Relaxed structures from a DFT study of interstitial H at the Σ3 (111)[1-10] symmetric tilt grain boundary in diamond-cubic Si

They can include metastable forms and reference structures, such as a clean host or a free molecule. Learned potentials proposed many of the starting structures, and made any amorphous part.

A periodic cell (HSi180, charge -1), relaxed in r2SCAN:
181
Lattice="11.549 0 0 5.7745 10.0017 0 0 0 31.4711" pbc="T T T"
Si 3.844 1.114 1.192
Si 7.699 1.119 1.193
Si 11.553 1.114 1.192
Si 5.778 4.454 1.184
Si 9.619 4.454 1.184
Si 13.473 4.451 1.192
Si 7.699 7.786 1.187
Si 11.548 7.786 1.195
Si 15.398 7.786 1.195
Si 5.773 0.009 1.982
Si 9.624 0.009 1.982
Si 3.857 3.342 1.969
Si 7.699 3.342 1.983
Si 11.54 3.342 1.969
Si 5.776 6.675 1.984
Si 9.621 6.675 1.984
Si 13.473 6.674 1.985
Si 7.699 9.999 1.992
Si 5.774 0.004 4.339
Si 9.623 0.004 4.339
Si 7.698 3.344 4.343
Si 3.857 3.363 4.319
Si 11.54 3.362 4.319
Si 5.771 6.687 4.343
Si 9.626 6.687 4.343
Si 13.473 6.672 4.343
Si 1.924 0.023 4.356
Si 5.769 2.231 5.122
Si 9.627 2.231 5.122
Si 1.924 2.265 5.051
Si 3.853 5.569 5.132
Si 7.698 5.571 5.123
Si 11.543 5.569 5.132
Si 5.776 8.909 5.128
Si 9.62 8.909 5.128
Si 13.473 8.896 5.125
H 1.923 0.315 6.774
Si 1.923 1.905 7.364
Si 5.788 2.229 7.487
Si 9.608 2.23 7.487
Si 3.805 5.516 7.492
Si 11.59 5.516 7.492
Si 7.698 5.572 7.484
Si 5.763 8.892 7.484
Si 9.634 8.892 7.484
Si 13.473 8.871 7.484
Si 13.472 4.277 8.207
Si 11.548 7.746 8.248
Si 15.398 7.745 8.248
Si 3.908 1.095 8.293
Si 7.698 1.1 8.253
Si 11.488 1.095 8.293
Si 5.77 4.455 8.252
Si 9.626 4.455 8.252
Si 7.698 7.797 8.256
Si 3.865 1.112 10.636
Si 7.698 1.103 10.614
Si 11.531 1.112 10.636
Si 5.771 4.441 10.612
Si 9.625 4.441 10.612
Si 13.473 4.429 10.569
Si 7.698 7.775 10.613
Si 11.556 7.766 10.609
Si 15.389 7.766 10.608
Si 1.924 0 11.394
Si 3.842 3.337 11.399
Si 7.698 3.33 11.394
Si 11.554 3.337 11.399
Si 13.473 6.641 11.392
Si 5.771 6.665 11.396
Si 9.625 6.665 11.396
Si 11.554 9.986 11.407
Si 15.391 9.986 11.407
Si 13.473 6.659 13.75
Si 3.849 3.334 13.754
Si 7.698 3.329 13.751
Si 11.548 3.334 13.754
Si 5.772 6.664 13.752
Si 9.624 6.664 13.752
Si 7.698 10 13.75
Si 11.554 9.991 13.76
Si 15.392 9.991 13.76
Si 1.924 2.221 14.542
Si 5.773 2.217 14.541
Si 9.623 2.217 14.541
Si 3.848 5.554 14.547
Si 7.698 5.553 14.541
Si 11.548 5.554 14.547
Si 5.774 8.887 14.543
Si 9.622 8.887 14.543
Si 13.473 8.878 14.553
Si 1.924 2.221 16.918
Si 5.774 2.22 16.918
Si 9.623 2.22 16.918
Si 3.849 5.556 16.922
Si 7.698 5.554 16.918
Si 11.548 5.555 16.922
Si 5.774 8.889 16.919
Si 9.623 8.889 16.919
Si 13.473 8.886 16.926
Si 1.924 -0.001 17.71
Si 3.849 3.332 17.71
Si 7.698 3.332 17.709
Si 11.547 3.332 17.709
Si 5.774 6.666 17.711
Si 9.622 6.666 17.71
Si 13.473 6.665 17.715
Si 11.548 10 17.711
Si 15.398 10 17.711
Si 1.924 0.001 20.065
Si 5.774 0.001 20.066
Si 9.624 0.001 20.066
Si 3.849 3.334 20.065
Si 7.699 3.334 20.064
Si 11.548 3.334 20.064
Si 5.775 6.668 20.065
Si 9.623 6.668 20.065
Si 13.473 6.667 20.069
Si 3.849 1.112 20.852
Si 7.699 1.112 20.852
Si 11.549 1.112 20.852
Si 5.774 4.446 20.852
Si 9.624 4.446 20.852
Si 13.473 4.445 20.853
Si 7.699 7.78 20.853
Si 11.548 7.78 20.853
Si 15.399 7.78 20.853
Si 3.849 1.114 23.209
Si 7.699 1.114 23.209
Si 11.549 1.114 23.209
Si 5.774 4.448 23.209
Si 9.624 4.448 23.209
Si 13.474 4.447 23.209
Si 7.699 7.782 23.209
Si 11.549 7.782 23.209
Si 15.399 7.782 23.209
Si 1.925 2.225 23.998
Si 5.774 2.225 23.996
Si 9.624 2.225 23.996
Si 3.849 5.559 23.996
Si 7.699 5.559 23.996
Si 11.549 5.559 23.996
Si 5.774 8.894 23.997
Si 9.624 8.894 23.997
Si 13.473 8.893 23.997
Si 1.925 2.227 26.355
Si 5.774 2.227 26.353
Si 9.625 2.227 26.353
Si 3.849 5.561 26.353
Si 7.699 5.562 26.353
Si 11.55 5.561 26.353
Si 5.774 8.896 26.353
Si 9.624 8.896 26.353
Si 13.474 8.895 26.354
Si 1.925 0.005 27.142
Si 5.775 0.005 27.142
Si 9.624 0.005 27.142
Si 3.849 3.339 27.141
Si 7.699 3.338 27.138
Si 11.549 3.339 27.141
Si 5.774 6.673 27.138
Si 9.625 6.673 27.138
Si 13.474 6.673 27.141
Si 1.925 0.006 29.497
Si 5.774 0.006 29.497
Si 9.624 0.006 29.497
Si 3.85 3.34 29.496
Si 7.699 3.34 29.491
Si 11.548 3.34 29.496
Si 5.774 6.675 29.492
Si 9.624 6.675 29.492
Si 13.474 6.674 29.496
Si 3.85 1.117 30.288
Si 7.699 1.119 30.287
Si 11.548 1.117 30.288
Si 5.777 4.454 30.281
Si 9.621 4.454 30.281
Si 13.474 4.452 30.286
Si 7.699 7.784 30.284
Si 11.549 7.785 30.288
Si 15.398 7.785 30.288

A periodic cell (HSi180, charge -1), relaxed in r2SCAN:
181
Lattice="11.549 0 0 5.7745 10.0017 0 0 0 31.4711" pbc="T T T"
Si 3.849 1.111 1.193
Si 7.7 1.109 1.192
Si 11.55 1.111 1.187
Si 5.778 4.442 1.194
Si 9.634 4.439 1.182
Si 13.474 4.444 1.188
Si 7.703 7.777 1.193
Si 11.55 7.779 1.192
Si 15.4 7.777 1.192
Si 1.923 0 1.981
Si 5.774 -0.001 1.985
Si 9.626 -0.001 1.982
Si 3.848 3.334 1.981
Si 7.71 3.334 1.976
Si 11.555 3.329 1.986
Si 5.777 6.666 1.982
Si 9.628 6.658 1.975
Si 13.475 6.665 1.982
Si 1.923 0.008 4.335
Si 5.772 0.001 4.342
Si 9.625 0.002 4.338
Si 3.841 3.331 4.335
Si 7.714 3.333 4.328
Si 11.57 3.322 4.344
Si 5.776 6.667 4.339
Si 9.632 6.655 4.328
Si 13.473 6.666 4.338
Si 5.78 2.239 5.099
Si 9.638 2.224 5.127
Si 11.554 5.544 5.127
Si 3.85 5.554 5.122
Si 7.703 5.554 5.121
Si 5.776 8.891 5.122
Si 9.613 8.877 5.099
Si 13.475 8.889 5.121
Si 1.937 2.215 5.166
Si 5.816 2.268 7.441
Si 9.606 8.832 7.441
Si 2.069 2.14 7.529
Si 9.651 2.207 7.487
Si 11.576 5.542 7.487
Si 3.838 5.56 7.481
Si 7.707 5.552 7.482
Si 5.766 8.899 7.481
Si 13.457 8.901 7.478
Si 11.603 1.129 8.243
Si 13.486 4.39 8.243
Si 5.774 4.463 8.247
Si 7.684 7.771 8.247
Si 15.383 7.788 8.249
Si 7.701 1.122 8.251
Si 9.639 4.437 8.251
Si 11.54 7.773 8.251
Si 4.123 0.954 8.369
H 5.503 0.158 8.951
Si 7.681 1.119 10.608
Si 11.535 1.115 10.603
Si 5.765 4.447 10.612
Si 9.619 4.449 10.611
Si 13.465 4.457 10.603
Si 7.694 7.788 10.612
Si 11.534 7.792 10.608
Si 15.385 7.788 10.611
Si 3.813 1.133 10.683
Si 1.896 0.008 11.415
Si 5.754 0.013 11.381
Si 9.608 0.013 11.391
Si 7.695 3.338 11.396
Si 11.545 3.337 11.393
Si 3.829 3.356 11.415
Si 5.766 6.674 11.39
Si 9.62 6.671 11.396
Si 13.456 6.676 11.391
Si 5.777 -0.001 13.744
Si 5.768 6.673 13.75
Si 9.618 0.003 13.751
Si 3.847 3.345 13.765
Si 7.692 3.338 13.753
Si 11.544 3.337 13.751
Si 9.617 6.673 13.753
Si 13.469 6.673 13.751
Si 7.689 9.999 13.765
Si 1.921 2.226 14.543
Si 5.771 2.22 14.543
Si 9.619 2.226 14.541
Si 3.845 5.565 14.55
Si 7.693 5.561 14.542
Si 11.544 5.561 14.541
Si 5.765 8.892 14.55
Si 9.625 8.897 14.543
Si 13.469 8.894 14.547
Si 1.92 2.226 16.919
Si 5.771 2.226 16.918
Si 9.62 2.226 16.918
Si 3.845 5.563 16.924
Si 7.695 5.56 16.919
Si 11.545 5.56 16.919
Si 5.768 8.892 16.924
Si 9.62 8.893 16.918
Si 13.471 8.893 16.922
Si 1.921 0.002 17.709
Si 5.771 0.003 17.709
Si 9.619 0.004 17.713
Si 3.846 3.337 17.709
Si 7.695 3.337 17.709
Si 11.545 3.337 17.711
Si 5.771 6.671 17.713
Si 9.62 6.671 17.709
Si 13.469 6.671 17.713
Si 1.922 0.002 20.064
Si 5.772 0.002 20.064
Si 9.621 0.003 20.067
Si 3.847 3.336 20.064
Si 7.697 3.336 20.065
Si 11.546 3.336 20.066
Si 5.772 6.67 20.067
Si 9.621 6.67 20.065
Si 13.47 6.67 20.067
Si 3.847 1.113 20.851
Si 7.696 1.114 20.853
Si 11.547 1.113 20.853
Si 5.772 4.447 20.852
Si 9.621 4.447 20.853
Si 13.471 4.447 20.853
Si 7.697 7.781 20.852
Si 11.545 7.782 20.852
Si 15.395 7.781 20.852
Si 3.848 1.112 23.207
Si 7.697 1.113 23.209
Si 11.548 1.113 23.209
Si 5.773 4.446 23.209
Si 9.622 4.446 23.21
Si 13.472 4.446 23.21
Si 7.698 7.78 23.209
Si 11.546 7.78 23.209
Si 15.397 7.78 23.209
Si 1.924 2.223 23.997
Si 5.772 2.223 23.997
Si 9.622 2.223 23.997
Si 3.848 5.557 23.996
Si 7.697 5.557 23.997
Si 11.547 5.558 23.997
Si 5.773 8.891 23.996
Si 9.622 8.892 23.997
Si 13.472 8.892 23.996
Si 1.925 2.221 26.353
Si 5.774 2.222 26.353
Si 9.623 2.222 26.353
Si 3.849 5.556 26.353
Si 7.699 5.556 26.354
Si 11.548 5.556 26.353
Si 5.774 8.89 26.353
Si 9.623 8.89 26.353
Si 13.473 8.89 26.353
Si 1.924 -0.001 27.141
Si 5.774 0 27.141
Si 9.623 -0.001 27.14
Si 3.849 3.333 27.141
Si 7.698 3.333 27.141
Si 11.549 3.333 27.137
Si 5.774 6.667 27.141
Si 9.624 6.668 27.141
Si 13.473 6.668 27.14
Si 5.774 -0.001 29.496
Si 3.851 3.333 29.496
Si 7.7 3.332 29.495
Si 11.551 3.332 29.491
Si 5.775 6.666 29.496
Si 9.625 6.667 29.495
Si 13.474 6.667 29.495
Si 7.7 10 29.496
Si 15.399 10 29.495
Si 3.85 1.11 30.288
Si 7.7 1.11 30.287
Si 11.549 1.11 30.284
Si 5.776 4.444 30.288
Si 9.627 4.442 30.28
Si 13.474 4.444 30.284
Si 7.7 7.777 30.288
Si 11.55 7.778 30.287
Si 15.399 7.778 30.287

A periodic cell (HSi180, charge -1), relaxed in r2SCAN:
181
Lattice="11.549 0 0 5.7745 10.0017 0 0 0 31.4711" pbc="T T T"
Si 3.848 1.112 1.193
Si 7.696 1.112 1.187
Si 11.546 1.11 1.192
Si 5.772 4.445 1.187
Si 9.613 4.44 1.181
Si 13.469 4.444 1.194
Si 7.696 7.779 1.192
Si 11.543 7.778 1.194
Si 15.395 7.779 1.194
Si 1.923 0 1.984
Si 5.774 0.001 1.981
Si 9.62 0.001 1.982
Si 3.849 3.335 1.981
Si 7.691 3.331 1.985
Si 11.537 3.335 1.975
Si 5.771 6.666 1.982
Si 9.618 6.659 1.975
Si 13.469 6.667 1.984
Si 1.924 0.001 4.341
Si 5.773 0.008 4.335
Si 9.62 0.001 4.338
Si 3.855 3.331 4.335
Si 7.675 3.322 4.343
Si 11.531 3.333 4.328
Si 5.772 6.666 4.338
Si 9.613 6.656 4.328
Si 13.469 6.667 4.341
Si 1.916 2.239 5.099
Si 9.607 2.224 5.126
Si 7.69 5.544 5.126
Si 3.846 5.554 5.123
Si 11.541 5.554 5.12
Si 5.77 8.89 5.122
Si 9.632 8.877 5.099
Si 13.468 8.892 5.123
Si 5.759 2.216 5.166
Si 1.879 2.266 7.441
Si 9.638 8.832 7.441
Si 5.627 2.139 7.528
Si 9.594 2.207 7.486
Si 7.668 5.541 7.486
Si 3.857 5.559 7.482
Si 11.538 5.552 7.482
Si 5.787 8.9 7.478
Si 13.478 8.899 7.483
Si 7.641 1.129 8.243
Si 5.759 4.388 8.243
Si 13.471 4.462 8.248
Si 11.56 7.771 8.248
Si 11.543 1.122 8.251
Si 9.606 4.436 8.25
Si 7.704 7.771 8.251
Si 15.41 7.787 8.251
Si 3.572 0.953 8.371
H 2.196 0.158 8.96
Si 7.71 1.113 10.603
Si 11.564 1.118 10.607
Si 9.627 4.448 10.61
Si 13.481 4.446 10.612
Si 5.781 4.456 10.603
Si 7.712 7.791 10.607
Si 11.552 7.787 10.612
Si 15.409 7.786 10.612
Si 3.884 1.133 10.684
Si 1.943 0.012 11.379
Si 5.802 0.007 11.416
Si 9.637 0.012 11.392
Si 7.701 3.336 11.392
Si 11.551 3.336 11.396
Si 3.868 3.356 11.416
Si 5.79 6.675 11.392
Si 9.626 6.67 11.395
Si 13.48 6.673 11.392
Si 7.702 3.336 13.75
Si 7.694 10 13.743
Si 9.629 0.001 13.751
Si 3.85 3.344 13.766
Si 11.555 3.337 13.752
Si 5.777 6.672 13.751
Si 9.629 6.672 13.752
Si 13.479 6.671 13.751
Si 11.558 9.998 13.766
Si 1.927 2.219 14.542
Si 5.777 2.225 14.543
Si 9.628 2.225 14.54
Si 7.703 5.56 14.54
Si 11.554 5.56 14.542
Si 5.778 8.893 14.548
Si 9.622 8.895 14.542
Si 3.853 5.564 14.551
Si 13.482 8.891 14.551
Si 1.928 2.225 16.918
Si 5.778 2.225 16.92
Si 9.627 2.224 16.917
Si 3.853 5.562 16.925
Si 7.702 5.559 16.917
Si 11.553 5.559 16.919
Si 5.776 8.892 16.922
Si 9.628 8.892 16.918
Si 13.48 8.892 16.925
Si 1.928 0.002 17.709
Si 5.778 0.002 17.709
Si 9.628 0.003 17.714
Si 3.852 3.337 17.71
Si 7.703 3.336 17.709
Si 11.552 3.336 17.709
Si 5.779 6.67 17.713
Si 9.627 6.67 17.709
Si 13.476 6.67 17.714
Si 1.928 0.002 20.064
Si 5.777 0.002 20.065
Si 9.627 0.003 20.068
Si 3.853 3.336 20.065
Si 7.702 3.336 20.064
Si 11.551 3.336 20.064
Si 5.778 6.669 20.067
Si 9.627 6.669 20.064
Si 13.476 6.669 20.068
Si 3.852 1.113 20.851
Si 7.702 1.113 20.853
Si 11.552 1.113 20.852
Si 5.777 4.446 20.853
Si 9.627 4.447 20.852
Si 13.476 4.446 20.852
Si 7.703 7.781 20.852
Si 11.551 7.781 20.852
Si 15.402 7.781 20.853
Si 3.851 1.113 23.208
Si 7.701 1.113 23.209
Si 11.551 1.113 23.209
Si 5.776 4.446 23.209
Si 9.626 4.447 23.209
Si 13.476 4.446 23.209
Si 7.702 7.781 23.209
Si 11.55 7.781 23.209
Si 15.401 7.781 23.21
Si 1.927 2.224 23.997
Si 5.775 2.224 23.997
Si 9.626 2.224 23.996
Si 3.851 5.558 23.997
Si 7.701 5.558 23.996
Si 11.551 5.558 23.997
Si 5.777 8.892 23.996
Si 9.626 8.892 23.997
Si 13.475 8.892 23.997
Si 1.926 2.224 26.353
Si 5.774 2.223 26.353
Si 9.625 2.223 26.353
Si 3.85 5.558 26.354
Si 7.7 5.558 26.353
Si 11.549 5.558 26.354
Si 5.775 8.892 26.353
Si 9.625 8.892 26.353
Si 13.474 8.891 26.354
Si 1.925 0.001 27.141
Si 5.774 0.001 27.141
Si 9.625 0.001 27.14
Si 3.849 3.335 27.141
Si 7.699 3.334 27.137
Si 11.55 3.334 27.14
Si 5.774 6.669 27.14
Si 9.624 6.669 27.14
Si 13.474 6.669 27.141
Si 1.924 0.001 29.496
Si 5.773 0 29.496
Si 9.623 0 29.495
Si 3.848 3.335 29.496
Si 7.696 3.334 29.49
Si 11.548 3.334 29.494
Si 5.773 6.669 29.495
Si 9.622 6.669 29.494
Si 13.472 6.668 29.497
Si 3.848 1.112 30.287
Si 7.698 1.112 30.284
Si 11.547 1.111 30.286
Si 5.774 4.446 30.284
Si 9.62 4.444 30.279
Si 13.471 4.446 30.288
Si 7.697 7.78 30.287
Si 11.547 7.779 30.288
Si 15.396 7.779 30.288

A periodic cell (HSi180, charge -1), relaxed in r2SCAN:
181
Lattice="11.549 0 0 5.7745 10.0017 0 0 0 31.4711" pbc="T T T"
Si 3.849 1.114 1.193
Si 7.698 1.118 1.194
Si 11.549 1.118 1.194
Si 5.773 4.449 1.192
Si 13.474 4.449 1.192
Si 9.623 4.458 1.181
Si 7.699 7.783 1.187
Si 11.548 7.783 1.188
Si 15.398 7.784 1.194
Si 1.924 0.001 1.981
Si 5.774 0.001 1.981
Si 9.623 0.006 1.984
Si 3.849 3.337 1.984
Si 7.704 3.345 1.975
Si 11.542 3.345 1.975
Si 5.775 6.672 1.982
Si 9.624 6.677 1.985
Si 13.472 6.672 1.982
Si 9.623 0.005 4.341
Si 3.849 3.335 4.341
Si 7.705 3.35 4.328
Si 11.541 3.351 4.328
Si 5.775 6.672 4.338
Si 9.623 6.696 4.343
Si 13.471 6.672 4.339
Si 7.705 10 4.335
Si 11.542 10 4.335
Si 1.907 2.223 5.099
Si 5.79 2.223 5.099
Si 9.623 2.231 5.12
Si 3.849 5.562 5.122
Si 7.706 5.571 5.126
Si 11.54 5.571 5.126
Si 5.776 8.896 5.123
Si 13.471 8.896 5.123
Si 9.623 8.908 5.165
Si 1.865 2.24 7.441
Si 5.833 2.24 7.442
Si 9.623 2.235 7.481
Si 3.848 5.54 7.478
Si 7.697 5.592 7.486
Si 11.548 5.591 7.486
Si 5.777 8.883 7.483
Si 13.47 8.882 7.482
Si 9.623 9.06 7.527
Si 7.713 1.106 8.248
Si 11.533 1.106 8.248
Si 9.623 4.466 8.25
Si 7.741 7.822 8.243
Si 11.505 7.821 8.243
Si 5.784 4.445 8.251
Si 13.462 4.445 8.25
Si 15.398 7.765 8.251
Si 3.849 1.43 8.371
H 3.849 3.02 8.961
Si 7.694 1.104 10.612
Si 11.552 1.105 10.612
Si 5.77 4.428 10.607
Si 9.623 4.441 10.61
Si 13.475 4.428 10.607
Si 7.693 7.768 10.603
Si 11.553 7.768 10.603
Si 15.397 7.765 10.612
Si 3.848 1.07 10.684
Si 3.848 3.312 11.379
Si 7.698 3.331 11.395
Si 11.548 3.331 11.396
Si 5.776 6.65 11.392
Si 13.47 6.65 11.392
Si 9.623 6.665 11.392
Si 7.69 9.974 11.416
Si 11.556 9.974 11.416
Si 15.398 9.993 11.392
Si 3.848 3.338 13.743
Si 9.623 6.663 13.75
Si 7.697 3.326 13.752
Si 11.548 3.326 13.753
Si 5.771 6.662 13.751
Si 13.474 6.662 13.751
Si 7.69 9.995 13.766
Si 11.555 9.995 13.766
Si 15.397 9.994 13.751
Si 1.928 2.221 14.542
Si 5.768 2.221 14.542
Si 9.623 2.216 14.542
Si 3.848 5.551 14.548
Si 7.697 5.551 14.54
Si 11.548 5.551 14.54
Si 9.623 8.885 14.543
Si 5.769 8.882 14.551
Si 13.477 8.882 14.551
Si 1.923 2.217 16.918
Si 5.774 2.217 16.918
Si 9.623 2.216 16.919
Si 3.848 5.553 16.922
Si 7.698 5.551 16.917
Si 11.548 5.551 16.917
Si 5.771 8.883 16.925
Si 9.623 8.884 16.92
Si 13.475 8.883 16.925
Si 3.848 3.329 17.709
Si 7.698 3.329 17.709
Si 11.548 3.329 17.709
Si 5.774 6.661 17.713
Si 9.623 6.662 17.709
Si 13.472 6.661 17.713
Si 7.697 9.997 17.709
Si 11.548 9.997 17.709
Si 15.397 9.997 17.714
Si 3.849 3.33 20.064
Si 7.699 3.33 20.064
Si 11.548 3.33 20.064
Si 5.775 6.663 20.067
Si 9.623 6.663 20.064
Si 13.472 6.663 20.067
Si 7.699 9.998 20.065
Si 11.548 9.998 20.064
Si 15.398 9.998 20.068
Si 3.849 1.108 20.851
Si 7.698 1.108 20.852
Si 11.549 1.108 20.852
Si 5.774 4.44 20.852
Si 9.623 4.441 20.852
Si 13.473 4.44 20.852
Si 7.699 7.775 20.853
Si 11.548 7.775 20.853
Si 15.398 7.775 20.853
Si 3.849 1.109 23.208
Si 7.699 1.109 23.209
Si 11.549 1.109 23.209
Si 5.774 4.442 23.209
Si 9.624 4.443 23.209
Si 13.474 4.442 23.209
Si 7.699 7.777 23.209
Si 11.548 7.777 23.209
Si 15.398 7.777 23.209
Si 1.925 2.22 23.997
Si 5.774 2.22 23.997
Si 9.624 2.221 23.997
Si 3.849 5.554 23.996
Si 7.699 5.554 23.996
Si 11.549 5.554 23.996
Si 5.774 8.889 23.997
Si 9.624 8.889 23.997
Si 13.473 8.889 23.997
Si 1.925 2.223 26.353
Si 5.774 2.223 26.353
Si 9.624 2.223 26.354
Si 3.849 5.556 26.353
Si 7.699 5.557 26.353
Si 11.549 5.557 26.353
Si 5.774 8.891 26.354
Si 9.624 8.892 26.353
Si 13.474 8.891 26.354
Si 1.924 0.001 27.141
Si 5.774 0.001 27.141
Si 9.624 0.001 27.141
Si 3.849 3.334 27.141
Si 7.699 3.334 27.14
Si 11.549 3.334 27.14
Si 5.774 6.668 27.14
Si 9.624 6.669 27.137
Si 13.474 6.668 27.14
Si 1.924 0.003 29.496
Si 5.775 0.003 29.496
Si 9.624 0.003 29.497
Si 3.849 3.336 29.496
Si 7.699 3.337 29.494
Si 11.549 3.337 29.494
Si 5.773 6.67 29.495
Si 9.624 6.672 29.49
Si 13.474 6.67 29.495
Si 3.849 1.113 30.287
Si 7.699 1.115 30.288
Si 11.548 1.115 30.288
Si 5.774 4.448 30.286
Si 13.474 4.448 30.286
Si 9.624 4.451 30.279
Si 7.699 7.781 30.284
Si 11.549 7.781 30.284
Si 15.398 7.782 30.288

A periodic cell (HSi180, charge -1), relaxed in r2SCAN:
181
Lattice="11.549 0 0 5.7745 10.0017 0 0 0 31.4711" pbc="T T T"
Si 3.849 1.192 1.197
Si 7.698 1.191 1.197
Si 11.55 1.191 1.197
Si 5.772 4.526 1.196
Si 9.624 4.526 1.197
Si 13.475 4.527 1.196
Si 7.699 7.86 1.197
Si 11.549 7.859 1.197
Si 15.398 7.857 1.196
Si 1.925 0.08 1.985
Si 5.773 0.08 1.985
Si 9.623 0.077 1.98
Si 3.849 3.414 1.985
Si 7.696 3.415 1.98
Si 11.55 3.415 1.98
Si 5.773 6.747 1.985
Si 9.623 6.748 1.985
Si 13.473 6.747 1.985
Si 1.925 0.078 4.341
Si 5.774 0.079 4.34
Si 9.624 0.075 4.333
Si 3.849 3.413 4.339
Si 7.696 3.414 4.333
Si 11.55 3.414 4.333
Si 5.774 6.746 4.339
Si 9.624 6.747 4.34
Si 13.474 6.746 4.34
Si 1.924 2.301 5.121
Si 5.774 2.301 5.121
Si 9.623 2.3 5.102
Si 3.849 5.635 5.124
Si 7.698 5.635 5.121
Si 11.549 5.634 5.121
Si 5.773 8.968 5.121
Si 9.624 8.969 5.125
Si 13.474 8.968 5.121
Si 1.924 2.3 7.477
Si 5.774 2.3 7.477
Si 9.623 2.298 7.452
Si 3.849 5.632 7.482
Si 7.698 5.631 7.477
Si 11.549 5.631 7.477
Si 5.773 8.966 7.478
Si 9.624 8.966 7.482
Si 13.474 8.966 7.477
Si 7.706 1.191 8.246
Si 11.54 1.191 8.245
Si 9.623 4.511 8.246
Si 3.849 1.189 8.26
Si 5.774 4.52 8.265
Si 13.472 4.52 8.265
Si 7.696 7.852 8.26
Si 11.55 7.853 8.261
Si 15.398 7.855 8.265
Si 3.849 1.188 10.617
Si 7.717 1.195 10.597
Si 11.532 1.194 10.597
Si 5.775 4.518 10.623
Si 9.624 4.497 10.597
Si 13.473 4.517 10.623
Si 7.696 7.849 10.617
Si 11.552 7.849 10.618
Si 15.399 7.853 10.623
Si 1.908 0.081 11.364
Si 5.79 0.081 11.364
Si 9.624 0.073 11.403
Si 3.849 3.407 11.405
Si 7.7 3.405 11.402
Si 11.548 3.405 11.403
Si 5.773 6.739 11.404
Si 9.625 6.72 11.364
Si 13.475 6.739 11.406
Si 1.869 0.103 13.711
Si 5.832 0.103 13.711
Si 9.625 6.672 13.712
Si 9.625 0.071 13.763
Si 3.851 3.407 13.762
Si 7.702 3.403 13.764
Si 11.548 3.403 13.764
Si 5.773 6.736 13.761
Si 13.478 6.736 13.763
Si 9.625 8.959 14.13
Si 1.927 2.298 14.556
Si 5.775 2.299 14.557
Si 9.624 2.292 14.557
Si 3.851 5.625 14.558
Si 7.693 5.622 14.557
Si 11.556 5.622 14.557
Si 5.77 8.954 14.557
Si 13.481 8.955 14.557
H 9.627 8.952 15.746
Si 1.926 2.297 16.933
Si 5.775 2.298 16.934
Si 9.625 2.292 16.933
Si 3.851 5.625 16.932
Si 7.693 5.622 16.933
Si 11.557 5.621 16.934
Si 5.77 8.954 16.934
Si 13.481 8.955 16.934
Si 9.624 8.958 17.361
Si 9.625 0.071 17.728
Si 3.851 3.406 17.728
Si 7.702 3.402 17.727
Si 11.549 3.402 17.727
Si 5.773 6.735 17.729
Si 13.478 6.736 17.728
Si 1.87 0.102 17.779
Si 5.832 0.103 17.78
Si 9.625 6.672 17.779
Si 1.909 0.081 20.126
Si 5.791 0.08 20.127
Si 9.624 0.073 20.088
Si 3.85 3.407 20.086
Si 7.7 3.405 20.088
Si 11.549 3.405 20.087
Si 5.773 6.738 20.086
Si 9.625 6.719 20.126
Si 13.475 6.738 20.085
Si 3.85 1.188 20.873
Si 7.717 1.195 20.893
Si 11.534 1.194 20.894
Si 5.776 4.517 20.867
Si 9.624 4.495 20.893
Si 13.474 4.517 20.867
Si 7.697 7.849 20.873
Si 11.552 7.849 20.872
Si 15.4 7.853 20.867
Si 3.85 1.189 23.23
Si 7.707 1.191 23.244
Si 11.541 1.191 23.245
Si 5.775 4.52 23.225
Si 9.624 4.51 23.244
Si 13.473 4.52 23.225
Si 7.697 7.852 23.23
Si 11.551 7.852 23.229
Si 15.399 7.855 23.225
Si 1.925 2.3 24.013
Si 5.775 2.299 24.013
Si 9.624 2.298 24.038
Si 3.85 5.632 24.008
Si 7.699 5.631 24.012
Si 11.55 5.631 24.012
Si 5.774 8.966 24.012
Si 9.625 8.966 24.007
Si 13.475 8.966 24.013
Si 1.925 2.301 26.369
Si 5.774 2.301 26.369
Si 9.623 2.3 26.388
Si 3.849 5.634 26.366
Si 7.698 5.634 26.369
Si 11.549 5.634 26.369
Si 5.774 8.967 26.369
Si 9.624 8.968 26.365
Si 13.474 8.967 26.369
Si 1.925 0.078 27.149
Si 5.774 0.078 27.149
Si 9.624 6.746 27.149
Si 9.624 0.075 27.157
Si 3.85 3.413 27.151
Si 7.697 3.414 27.157
Si 11.551 3.413 27.157
Si 5.774 6.746 27.151
Si 13.474 6.745 27.15
Si 1.925 0.08 29.505
Si 5.774 0.08 29.505
Si 9.624 0.078 29.51
Si 3.849 3.414 29.505
Si 7.697 3.415 29.51
Si 11.55 3.415 29.51
Si 5.774 6.748 29.505
Si 9.624 6.748 29.505
Si 13.473 6.748 29.505
Si 3.85 1.192 30.293
Si 7.699 1.192 30.294
Si 11.55 1.192 30.294
Si 5.773 4.527 30.294
Si 9.624 4.527 30.294
Si 13.476 4.527 30.294
Si 7.699 7.86 30.293
Si 11.549 7.859 30.293
Si 15.399 7.858 30.294
